Calculated properties

Calculations on the tin germanide SnGe7 (space group #38) (ε_[100] = +1%, uniaxial) with GGA-PBEsol yield a volume of 24.5 Å³/atom.